Within LDA, Ga2AsSb (R-3m) is found to have a density of states within about 0.2 eV of the Fermi level of 0.447 states/eV per atom and a mean Fermi velocity of 9.842 10⁵ m/s. Within r2SCAN+D3(BJ), TaSnSSe3 (P3m1) is found to have a density of states within about 0.2 eV of the Fermi level of 0.363 states/eV per atom.